Simulation summary

LaCuAl3 in I4mm, r2SCAN structure; r2SCAN + Boltzmann transport with a constant mean free path (remark: this method missed its lab check); ordinary weak-field Hall coefficient at 295 K (negative if electron-like) (field along a) 4.18 ×10⁻¹⁰ m³/C; ordinary weak-field Hall coefficient at 295 K (negative if electron-like) (field along c) 4.36 ×10⁻¹⁰ m³/C; ordinary weak-field Hall coefficient at 295 K (negative if electron-like) (averaged over directions) 4.24 ×10⁻¹⁰ m³/C
hydrogenated amorphous silicon carbonitride (SiCN:H) with 39% H (modelled as Si36N22C28H54), reaction Si-N + CH3OH → Si-OCH3 + H-N of one molecule with one Si-N bond, at one 1.77 Å bond picked for a low transition state, with the attacked Si bonded to 2 N and 2 C, and the leaving N to 1 H and 2 Si at angles of 116° and 118° to the bond, before the molecule comes; r2SCAN+rVV10 (remark: the glass is a bond-switching model); Bader charge of the attacked Si 2.87 e; Bader charge of the leaving N -1.93 e
α-cristobalite SiO2(101) with 4.9 single silanols per nm², reaction O-Ta(NMe2)4* + H2O → O-Ta(NMe2)3(OH)* + HNMe2 (co-reactant's ligand exchange; following O-H* + Ta(NMe2)5 → O-Ta(NMe2)4* + HNMe2; the grafted Ta is bonded to one O of the surface), 1.63 nm² cell; transition-state theory on ωB97M-V//r2SCAN+rVV10 (remark: r2SCAN+rVV10 missed its lab check on barriers); log10 of the rate of crossing the barrier in s⁻¹ (from the gas at 1 Torr, per free site, 200 °C) 5.1; log10 of the rate of crossing the barrier in s⁻¹ (from the gas at 1 Torr, per free site, 300 °C) 4.5; log10 of the rate of crossing the barrier in s⁻¹ (from the gas at 1 Torr, per free site, 400 °C) 4.1; log10 of the rate constant of crossing the barrier in s⁻¹ (from the adsorbed state, 100 °C) 9.0; log10 of the rate constant of crossing the barrier in s⁻¹ (from the adsorbed state, 200 °C) 9.7; log10 of the rate constant of crossing the barrier in s⁻¹ (from the adsorbed state, 300 °C) 10.1
O_3≡Si• center near the Si(001)/nitrided SiO2 interface, at a depth of 5.9 Å in amorphous SiO2 from interface 1; r²SCAN (remark: one site in one model; shallow levels aren't counted); stable charge across the gap of Si 0.00 e
the gas-phase reaction Ba(dmap)2 + H2O → Ba(OH)(dmap) + Hdmap, dmap: 1-dimethylamino-2-propoxo; r2SCAN-D4//PBE0-D3(BJ) (remark: not checked against measurements); reaction enthalpy at 298 K 40.0 kJ/mol
adsorbate-free Ir(111), reaction Cl* + H* → HCl (ligand's removal by adsorbed hydrogen; following HCl → Cl* + H*), in-plane supercell area 1.02 nm²; rev-vdW-DF2//r2SCAN+rVV10 (remark: not checked against measurements); activation barrier 1.07 eV; reverse barrier (from the adsorbed products) 0.03 eV; overall barrier (largest rise from any state to a later one, desorption included) 1.26 eV
the gas-phase dissociative electron attachment e⁻ + MoO2S → MoO2 + S⁻; ωB97M-V//ωB97X-D3(BJ) (remark: not checked against measurements; unsure, as CCSD(T) disagrees); thermochemical threshold energy at 0 K 1.88 eV
molybdenum thermal ALD on the Mo(321) surface by alternating MoO2Br2 and O2 pulses, doses: 10 Pa for 2 s then 100 Pa for 10 s, with 5 s purges; a mean-field microkinetic model on optB88-vdW//rev-vdW-DF2 (worse than guessing on published processes) (remark: this model missed its lab check; every site acts as a step edge in the model; saturation is unsure, as dense layers rebuild the surface; no growth of Mo, with solid MoO2 favoured; that may be false, as this functional puts deposition too far uphill); net Mo growth per cycle (100 °C) 0.00 atoms/nm²; net Mo growth per cycle (200 °C) 0.00 atoms/nm²; net Mo growth per cycle (300 °C) 0.00 atoms/nm²; net Mo growth per cycle (400 °C) 0.00 atoms/nm²
Si (silicon), substitutional iron, charge -1, spin 5/2, about Td symmetry, nucleus: Si with 4 Si at 2.35 to 2.36 Å, 5.94 Å from the atom with the most spin, mean of 12 alike; HSE06; net spin on the atom (in its Voronoi cell) 0.017 electrons; net s spin on the atom (in its PAW sphere) 0.002 electrons; net p spin on the atom (in its PAW sphere) 0.006 electrons; net d spin on the atom (in its PAW sphere) 0.001 electrons
wurtzite Al0.75Sc0.25N with Ca on 6.25% of the cation sites and compensating vacancies on 2.08% of the N sites, stress-free, one quasi-random Al33Sc12Ca3N47 cell; r2SCAN+rVV10; volume per cation site 23.07 Å³; c/a ratio 1.514; mean internal parameter u 0.4036
methyl-terminated OSG (SiCOH) with Me/Si = 1.0 (Si22C22O33H66 cell), reaction Si-O + H2 → Si-H + H-O of one molecule with one Si-O bond, one representative site, d(Si–O) = 1.63 Å, ∠Si–O–Si = 133°, attacked Si bound to 3 O + 1 C, leaving O to 2 Si; transition-state theory on r2SCAN+rVV10 (remark: not checked against measurements; the glass is a bond-switching model; no tunnelling or back reaction); log10 of the prefactor in s⁻¹ (including the zero-point term, 25 °C) 11.0; log10 of the rate constant in s⁻¹ (once the molecule is beside the bond, 400 °C) -7.9; log10 of the rate per bond in s⁻¹ (in equilibrium with the gas at 1 bar, 400 °C) -13.7; log10 of the prefactor in s⁻¹ (including the zero-point term, 400 °C) 10.8; log10 of the rate constant in s⁻¹ (once the molecule is beside the bond, 900 °C) -0.1; log10 of the rate per bond in s⁻¹ (in equilibrium with the gas at 1 bar, 900 °C) -5.1
normal C-C bond near the interface between SiO2 and the polar faces of 4H-SiC (model 4), 1.1 Å into the 4H-SiC from interface 1, the Si face, (0001), of 4H-SiC against SiO2, total charge 0, reaction: C-C + H2 → C-H + H-C; RPBE (remark: one path at one site in one model; not checked against measurements); energy of the initial state relative to the neutral site alone and H2 in the gas 0.50 eV; energy of the transition state relative to the neutral site alone and H2 in the gas 4.12 eV; energy of the final state relative to the neutral site alone and H2 in the gas 0.89 eV
MgO (magnesium oxide), vacancy on the magnesium sublattice next to a vacancy on the magnesium sublattice, lowest-energy configuration for each charge state; DD-r2SCAN (remark: the supercell may bias an open shell's anisotropy; not checked against measurements); slope of the formation energy with tensile biaxial strain in the (001) plane (charge -2, Fermi level at the valence band top, minimum over orientations) -115 meV/%; slope of the formation energy with tensile biaxial strain in the (001) plane (charge -2, Fermi level at the valence band top, maximum over orientations) -94 meV/%; slope of the formation energy with tensile strain under uniaxial stress along [110] (charge -2, Fermi level at the valence band top, minimum over orientations) -85 meV/%; slope of the formation energy with tensile strain under uniaxial stress along [110] (charge -2, Fermi level at the valence band top, maximum over orientations) -3 meV/%
regular Al-O bond near the interface of Al2O3 on As-terminated In0.5Ga0.5As(001), 1.0 Å into the amorphous Al2O3 from interface 1, the upper As-terminated (001) face of In0.5Ga0.5As against Al2O3, total charge 0, reaction: Al-O + H2O → Al-OH + H-O; HISS (remark: one path at one site in one model; the bonds that change differ from those named; the reactants have a lower arrangement; not checked against measurements); energy of the initial state relative to the neutral site alone and H2O in the gas 0.47 eV
amorphous In-Ga-Zn oxide (In:Ga:Zn = 1:2:1), Zn atom (bonded to 4 O; 3.92 Å from the defect) at an O vacancy (charge +2; the missing O was bonded to 1 In and 2 Ga; nearest metals Ga at 2.1 Å, In at 2.4 Å, Ga at 2.5 Å, Ga at 3.2 Å and Ga at 3.4 Å); r²SCAN (remark: such values missed their lab check; a learned potential made the glass); quadrupole coupling C_Q of ⁶⁷Zn -25.5 MHz; field-gradient asymmetry η 0.84
neutral loss of NCO on electron ionization of gaseous SbCl2(NCO) (products: SbCl2⁺ + NCO + 2 e⁻); r2SCAN-D4//ωB97X-D3(BJ) (remark: not checked against measurements); thermochemical threshold energy at 0 K 11.59 eV